Computed values

With HSE06+D3, we obtain for F5 Mo1 O1 Tl2 [I4mm] (remark: the magnetic order is undecided) a net moment of 0.1 μB per atom.

With r²SCAN, we obtain for InGa(BO3)2 [R-3] a bulk modulus of 194 GPa.